formula & space group & system & method & remark & result \\
\hline
2H-SnS$_2$ & - & -1% uniaxial strain along [1-100] & PBEsol+D3 & - & lowest optical phonon at the zone centre (negative if imaginary) 211.8 cm⁻¹ \\
ZrOS & P$\bar{4}$m2 & - & r²SCAN & - & calculated smallest direct gap 1.755 eV \\
Re$_4$S$_2$Se$_3$Te$_3$ & P3m1 & - & r2SCAN+rVV10 & - & formation energy -0.05 eV/atom \\
zinc-blende AlP & F-43m & - & MS2 & - & mean electron effective mass 0.33 m_e \\
Si$_2$CGe & P$\bar{4}$m2 & - & PBE+D3(BJ) & - & volume 14.9 Å³/atom \\
ordered Sn$_{0.125}$Si$_{0.875}$C & P3m1 & +2.4% biaxial strain in the (0001) plane & GGA-PBEsol & - & volume 11.5 Å³/atom \\
Sr$_2$TiN$_2$I$_2$ & I4/mmm & at 10 GPa & LDA (VWN) & doubtful: the gap is so narrow that the bands may be inverted & hole mass (harmonic mean over directions) 1.116 m_e \\
La$_2$YScO$_6$ & P3m1 & - & SCAN & - & volume 14.3 Å³/atom \\